Simulation summary

Crystal; Symmetry; System; Functional; Remark; Result
quartz (silica); P3221; (F_i–Al_Si) defect complex, charge -1, spin 1/2, about C1 symmetry, nucleus: Al with 4 O at 1.70 to 1.83 Å, part of the defect, 1.83 Å from the atom with the most spin; r²SCAN on HSE06 geometries; the isotropic part lacks core polarization; "²⁷Al Fermi contact coupling A_iso -9.04 MHz; axial part b of the aluminum-27 hyperfine interaction (A∥ = A_iso + 2b) 1.68 MHz"
tetragonal hafnium oxide; -; Na_i, with the pure elements as reservoirs; hybrid DFT (HSE06); "a lower state may be missing; not checked against measurements"; "ΔHf (EF = E_VBM + Eg/2) 1.82 eV; defect charge state q (EF at midgap) 1 e; defect formation energy ΔHD,q (q = +1, EF = EV) -1.33 eV"
MgO; Fm-3m; in shear on (111) along [1-10], other stresses relaxed; DFT (r2SCAN); -; "strain energy at 1.4% shear strain 0.7 meV per atom; strain energy at 3.5% shear strain 4.4 meV per atom; strain energy at 7% shear strain 17.1 meV per atom; strain energy at 10.5% shear strain 37.5 meV per atom; strain energy at 14% shear strain 64.3 meV per atom"
antiparallel bilayer of CdI2-type PbCl2 on InSe midway between AbbA BaC and AbbA CbA stacking; -; sites lettered from the bottom, anions in capitals, strained to a common lattice; HSE06-D3(BJ) on r²SCAN+rVV10 geometries; not checked against measurements; change in electrostatic potential from the bottom vacuum to the top vacuum 56.4 mV
Cu; Fm-3m; P trapped at a vacancy, P next to 12 Cu, including the vacancy's formation, P taken from PH3 with release of H2; r²SCAN+rVV10 on rescaled r²SCAN geometries; not checked against measurements; "solution energy without ZPE correction -0.11 eV; heat of solution with the ZPE correction calculated in r2SCAN -0.32 eV"
gaseous MoMeCl3; -; name: trichloro(methyl)molybdenum; r²SCAN-D4//ωB97X-D3(BJ); not checked against measurements; "vertical ionization potential 8.36 eV; adiabatic ionization energy (AIE) 8.24 eV; vertical electron affinity EA_v 1.36 eV; adiabatic electron affinity 2.12 eV; E(neutral) − E(anion) at the anion's equilibrium geometry 2.76 eV"
wurtzite beryllium oxide; P63mc; Si_Be, neutral; r²SCAN + T-matrix; not checked against measurements; phonon frequency at the scattering resonance 3.2 THz
clean Ge(001) 2×1; -; "reaction Si (second layer) + Ge (top layer) → Si (top layer) + Ge (second layer) (direct exchange between the top two layers; the two bonded atoms swap places directly, with no adatom or vacancy to help), 2.56 nm² cell"; rev-vdW-DF2//r²SCAN+rVV10; not checked against measurements; "ΔrE 0.33 eV; E_rxn to the product, at the best site located 0.19 eV"
scission of chemisorbed SiF3I into adsorbed SiF3 and adsorbed I on CsCl-type RuSi(110) with Ru/Si termination; -; -; rev-vdW-DF2; not checked against measurements; energy change of the surface reaction, each species adsorbed on its own -1.49 eV
amorphous Al2O3 with 7.2 OH per nm²; -; "reaction O-H* + MoCl5 → O-MoCl4* + HCl at a full inhibitor layer of bis(dimethylamino)dimethylsilane (bound by SiMe2(NMe2)2 + H* → SiC4H12N* + C2H7N; 1.8 per nm²), 1.11 nm² cell"; rev-vdW-DF2//r²SCAN+rVV10; "not checked against measurements; one patch of a glass that a learned potential made; the slab has a lower form"; "final-state energy with products adsorbed, relative to reactants at infinite separation -0.67 eV; reaction energy from the separated reactants to the separated products -0.80 eV"
isolated O⁰–P⁰ atom pair; -; lowest electronic state found, relative to the separate atoms; scalar-relativistic LDA; not checked against measurements; "pair potential V(r) at r = 0.1 Å 9034.8 eV; pair potential V(r) at r = 0.125 Å 6344.9 eV; pair potential V(r) at r = 0.15 Å 4692.7 eV; pair potential V(r) at r = 0.2 Å 2823.5 eV; pair potential V(r) at r = 0.25 Å 1808.5 eV; pair potential V(r) at r = 0.3 Å 1199.4 eV"
gas-phase protolysis Ru(EtCp)(dmpd) + CH3OH → Ru(CH3O)(EtCp) + Hdmpd; -; Hdmpd: 2,4-dimethyl-1,3-pentadiene, dmpd: 2,4-dimethylpentadienyl; PW6B95-D3(BJ)//ωB97X-D3(BJ); "the same calculation in ωB97M-V missed its lab check on activation energies; the saddle lies below the separated products"; 298 K activation enthalpy for the singlet channel measured from the separated-reactant asymptote 83.4 kJ mol⁻¹
zinc-blende GaP; F-43m; vacancy of P, charge 0, spin 1/2, about Cs symmetry, nucleus: Ga with 3 P at 2.38 to 2.48 Å, 3.64 Å from the atom with the most spin; r²SCAN on HSE06 geometries; this charge is never the stable one; atomic spin population (Voronoi partitioning) 0.130 electrons
Al(Me-amd)(CH3) adsorbed on Al-terminated θ-CuAl2(001) precovered with 8.2 N per nm²; -; 1.46 nm² cell, Me-amd: N,N'-dimethylacetamidinate; rev-vdW-DF2; "the surface itself rearranges; the search may have missed a lower arrangement of the layer; may include a further rebuilding of the surface"; "sum of net atomic Bader charges over the adsorbate -0.79 e; adsorption-induced work function change -0.50 eV; maximum harmonic vibrational wavenumber of the adsorbate 3014 cm^-1"
argutite (germanium dioxide); -; (H_i–V_Ge) defect complex, charge -2, spin 1/2, about Cs symmetry, nucleus: H with 1 O at 0.98 Å, part of the defect, 2.95 Å from the atom with the most spin; DD-PBE0 on HSE06 geometries; -; "A_iso(¹H) 0.02 MHz; ¹H anisotropic hyperfine constant b (A∥ = a + 2b) 2.48 MHz; atomic spin population (Voronoi partitioning) 0.000 electrons"
bare TiN(100) surface; -; "reaction Mo(MeCp)(CO)2(NO) → O* + C8H7MoNO2* (Mo(MeCp)(CO)2(NO) = dicarbonyl(methylcyclopentadienyl)(nitrosyl)molybdenum) at a full inhibitor layer of bis(dimethylamino)dimethylsilane (bound by SiMe2(NMe2)2 → SiC4H12N* + C2H6N*; 1.1 per nm²), 1.78 nm² cell"; r²SCAN+rVV10; its electronic state is in doubt; "transition-state N–O distance (reacting atoms) 1.77 angstrom; transition-state N–Ti distance (reacting atoms) 2.00 angstrom; transition-state O–Ti distance (reacting atoms) 2.99 angstrom"
hydroxylated monoclinic ZrO2(-111), with 4.5 bridging OH per nm²; -; "reaction [C2H3O2]* + MoCl5 → Cl* + [C2H3O2]MoCl4* at a full inhibitor layer of acetic acid (bound by AcOH + OH* → C2H3O2* + H2O; 4.5 per nm²), less one molecule per cell,, 1.33 nm² cell, gas at 10 Pa"; transition-state theory on HSE06-D3(BJ)//r²SCAN+rVV10; "not checked against measurements; from a constrained structure, not a true saddle; the true top may be higher; with estimated vibrations"; log k (base 10, k in s⁻¹) for the surface reaction from the adsorbed state at 400 °C 12.4
MoO2Cl2(ads) → MoOCl2(ads) + O(ads) on Mo(110) at a Cl precoverage of 5.3 nm⁻²; -; 1.12 nm² cell; r²SCAN+rVV10//rev-vdW-DF2; "the same calculation in rev-vdW-DF2 missed its lab check on clean surfaces' barriers; the layer rearranges into a higher form than its reference, and a lower one may exist; an adsorbed state may be short-lived; it may split as it lands"; ETS − EIS, with the adsorbed reactant as initial state 0.22 eV
gaseous i-C3F7OCH3; -; name: heptafluoroisopropyl methyl ether; B2GP-PLYP-D3(BJ)//ωB97X-D3(BJ); -; "vertical ionization potential 11.97 eV; adiabatic ionization energy (AIE) 11.02 eV"
Al2O3 on Al0.25Ga0.75N(0001); -; mean line of the regular O atoms inside the amorphous Al2O3 in a stack; HSE06 ΔSCF; "one small model of the interface; the glass has partly ordered"; O 1s BE referenced to the Al0.25Ga0.75N VBM (calibrated to a single experimental peak) 528.96 eV
cubic gallium arsenide; -; Ge_Ga, charge +1; DFT (r2SCAN); -; "separation between the germanium atom and each of its 4 nearest arsenic atoms 2.46 angstrom; k_stretch(Ge–As) for the 4 nearest As atoms 6.2 eV/Å²"
bare Co(0001) versus amorphous HfO2 with 6.7 OH per nm²; -; "initial uptake of tetrakis(dimethylamido)hafnium after the inhibitor bis(dimethylamino)dimethylsilane (100 Pa; a full layer wherever it stays), precursor at 10 Pa"; transition-state theory on rev-vdW-DF2//r²SCAN+rVV10 (no better than guessing on published processes); "this method missed its lab check on sticking probabilities; first steps on ideal surfaces, not a film's selectivity; one patch of a glass that a learned potential made; the limits are for a further step that takes 1 s or no time; this approach missed its lab check on selectivity; uptake on Co(0001) may be too high; uptake on HfO2 is rough"; "lower bound on log10(r_uptake on Co(0001) / r_uptake on HfO2) at 150 °C 12.3; upper end of the range of log10(rate on Co(0001) / rate on HfO2) for uptake at 150 °C 19.9"
In-Ga-Zn oxide (amorphous, 2:1:1 metal atomic ratio); -; "In atom (bonded to 5 O; 3.48 Å from the defect) at interstitial H (charge +1; as a hydroxyl; nearest metals Ga at 2.5 Å, In at 2.6 Å, In at 2.6 Å, Zn at 2.8 Å and In at 2.9 Å)"; DFT (r2SCAN); "not checked against measurements; a learned potential made the glass; without the cell's charged background, about 0.2 eV higher per unit of positive charge; with the core hole its sign may differ"; "initial-state ΔBE(In 1s) vs. the In mean in the defect-free film 0.21 eV; initial-state In 1s core-level binding energy shift relative to the same atom in the defect-free structure 0.17 eV"
Al(CH3)3 adsorbed on Al-terminated RuAl(100) precovered with 2.5 acac per nm²; -; 1.61 nm² cell, acac: acetylacetonate; RPBE//rev-vdW-DF2; "the same calculation in rev-vdW-DF2 missed its lab check on clean surfaces; the clean surface's cell may differ in width; it binds differently on the clean surface"; E_ads − E_ads(clean surface), positive if weaker 0.72 eV
cleavage by aqueous HF2⁻ of the Si–O bond in the PSG cluster model SiF3-OPO(OH)2; -; 3 further explicit waters, etchant at 1 mol/L, associative path; ωB97M-V/SMD//B3LYP-D4; this method missed its lab check; "relative Gibbs energy of the pre-reactive complex (25 °C, separated reactants as zero) -15.4 kJ mol⁻¹; Gibbs free energy of the first transition state (Si-O bond formation and H transfer) relative to the separated reactants at 25 °C -13.8 kJ mol⁻¹; ΔG(INT1, adduct) at 25 °C relative to separated reactants -39.8 kJ mol⁻¹; ΔG(TS2, 2 H transfers) vs. separated reactants at 25 °C -31.9 kJ mol⁻¹; G(INT2, adduct) − G(separated reactants) at 25 °C -41.7 kJ mol⁻¹; Gibbs free energy of the third transition state (Si–F bond formation with 3 H transfers) relative to the separated reactants at 25 °C -30.6 kJ mol⁻¹"
wurtzite indium nitride; -; Mg_In, charge -1, no free-carrier scattering, 1e20 defects/cm³, averaged over directions; r²SCAN + T-matrix and Boltzmann transport; "this method missed its lab check on dopants that give free carriers; the defect's scattering is probably a little low"; "200 K lattice thermal conductivity 100 W/mK; 400 K lattice thermal conductivity 51.1 W/mK; 600 K lattice thermal conductivity 34.5 W/mK"
HfZrO4 (HZO); P21; B_Hf, an ordered alloy, with the pure elements as reservoirs; rev-vdW-DF2 with HSE06 band edges; not checked against measurements; "ΔHf (EF = E_VBM + Eg/2) 5.32 eV; defect charge state q (EF at midgap) -1 e"
an extra Ga atom in amorphous AlN; -; mean over cells' lowest sites; HSE06 on r²SCAN geometries; "not checked against measurements; a learned potential made the glass; charge or spin leaves the guest in some cells"; charge-state transition level (+/0) referenced to the VBM 2.86 eV
appearance of N⁺ from gas-phase CN under electron impact (co-products: C + 2 e⁻); -; parent molecule: cyano radical; PBE0-D3(BJ)//ωB97X-D3(BJ); not checked against measurements; thermochemical onset at 0 K 22.30 eV
isolated He⁰–Ar⁰ atom pair; -; lowest electronic state found, relative to the separate atoms; scalar-relativistic r²SCAN; this method missed its lab check on noble gases' repulsion below 80 eV; "pair potential V(r) at r = 0.25 Å 622.8 eV; pair potential V(r) at r = 0.3 Å 440.0 eV; pair potential V(r) at r = 0.35 Å 317.4 eV; pair potential V(r) at r = 0.4 Å 232.1 eV; pair potential V(r) at r = 0.45 Å 172.0 eV; pair potential V(r) at r = 0.5 Å 129.4 eV"
1,3-dimethylimidazol-2-ylidene adsorbed on Ru(0001), with a full layer of H in fcc hollows; -; coverage 0.99 per nm², reacted: C5H9N2 (with H from the surface, unbound); vdW-DF2; "not checked against measurements; other products may be lower"; adsorption energy with surface reaction, referenced to the gas-phase molecule (exothermic negative) -1.58 eV
the gas-phase reaction AlF3(PMe3) → AlF3 + PMe3; -; -; a collision-limit estimate on CCSD(T)//PBE0-D3(BJ); not checked against measurements; "log10 of an upper bound on the high-pressure rate constant in s⁻¹ at 200 °C 2.3; log10 of an upper bound on the high-pressure rate constant in s⁻¹ at 300 °C 5.0; log10 of an upper bound on the high-pressure rate constant in s⁻¹ at 400 °C 6.9"